Calculations on ZnSiO3 (space group R3c) with HSE06 yield a theoretical band gap Eg of 5.8 eV. Calculations on Sr2CaO2ClBr (space group I4mm) with HSE06 yield a theoretical band gap Eg of 4.6 eV.